Computed values

With ωB97M-V/SMD//B3LYP-D4 with no outer waters, we obtain for [Cd(H3SiO4)2(H2O)4]⁰(aq) (octahedral, singlet, ligand bound by 2 O, protonated at O ×6; ligand, in any protonation state: silicate) an IAO charge on Cd of 1.58 e, an average IAO charge per H3SiO4 ligand of -0.88 e, an average IAO charge per water ligand of 0.04 e and an IAO partial charge of the most positively charged hydrogen atom of 0.430 e.